According to r2SCAN meta-GGA, Ra2CeO4 (I4/mmm) has a bulk modulus of 92 GPa. At the r2SCAN meta-GGA level, Chevrel-phase Mo6DySe8 shows a bulk modulus of 81 GPa. At the r2SCAN meta-GGA level, Fe4CaSi2 (No. 136) shows a bulk modulus of 110 GPa. At the r2SCAN meta-GGA level, HfYN2 (No. 141) shows a bulk modulus of 223 GPa. According to r2SCAN+rVV10, ZrLaGe2 (No. 11) has a bulk modulus of 93 GPa. According to r2SCAN meta-GGA, Ni4Pt4Cu3In4Sn4 (Amm2) has a bulk modulus of 139 GPa. At the r2SCAN+rVV10 level, MoTe7S4O27F (P1) shows a bulk modulus of 34 GPa. At the r2SCAN meta-GGA level, Ga3IrRh3Mn (No. 227) shows a bulk modulus of 215 GPa. According to r2SCAN+rVV10, Er2SrTe4 (No. 10) has a bulk modulus of 36 GPa. According to r2SCAN meta-GGA, PdY3 (No. 62) has a bulk modulus of 54 GPa. At the r2SCAN meta-GGA level, Au4Ti4N3 (No. 166) shows a bulk modulus of 190 GPa. At the r2SCAN meta-GGA level, Zr4Sc9KO2 (No. 187) shows a bulk modulus of 69 GPa. At the r2SCAN meta-GGA level, TcAgSr2O6 (No. 14) shows a bulk modulus of 101 GPa. Experimentally, MnO2 (pyrolusite, P42/mnm) has a bulk modulus of 260 GPa (isothermal). According to r2SCAN+U, α-MnO2 has a bulk modulus of 139 GPa. According to r2SCAN+U, V2PbO7 (No. 167) has a bulk modulus of 28 GPa. At the r2SCAN meta-GGA level, CaH2 (No. 225) shows a bulk modulus of 46 GPa. According to r2SCAN meta-GGA, Zn6PdRh7Te (No. 99) has a bulk modulus of 178 GPa. At the r2SCAN meta-GGA level, MgZn5O6 (C2/m) shows a bulk modulus of 188 GPa. At the r2SCAN meta-GGA level, AcAsSe (No. 62) shows a bulk modulus of 60 GPa. According to DFT (PBEsol), AlPd2CsGe (No. 129) has a bulk modulus of 8 GPa. Experimentally, SrO (halite, Fm-3m) has a bulk modulus of 91 GPa (298 K, isothermal). According to r2SCAN meta-GGA, SrO (P-3m1) has a bulk modulus of 92 GPa. At the r2SCAN meta-GGA level, FeMn4BaGe2Sb (No. 99) shows a bulk modulus of 60 GPa. At the r2SCAN meta-GGA level, Al4Ti12C9 (No. 12) shows a bulk modulus of 186 GPa. According to r2SCAN+rVV10, Ir2SiTe3 (No. 4) has a bulk modulus of 146 GPa. At the DFT (PBEsol) level, MgTi4C3N2 (R-3m) shows a bulk modulus of 243 GPa. At the DFT (PBEsol) level, Zr3Li2N4 (No. 156) shows a bulk modulus of 152 GPa. At the r2SCAN meta-GGA level, Cs4BeGa3Ti3O12(AsO4) (P1) shows a bulk modulus of 39 GPa. At the r2SCAN+rVV10 level, BeSr4Sb2Te2 (No. 49) shows a bulk modulus of 39 GPa. At the r2SCAN meta-GGA level, Ru2Fe3Mn3Zr2Sc2 (No. 187) shows a bulk modulus of 115 GPa. When In (I4/mmm) is measured, the bulk modulus is 41.1 GPa (300 K). At the r2SCAN+rVV10 level, In (No. 63) shows a bulk modulus of 45 GPa. At the r2SCAN+rVV10 level, B3Se2S (No. 164) shows a bulk modulus of 54 GPa. According to DFT (PBEsol), In5Rh6Li (No. 12) has a bulk modulus of 163 GPa.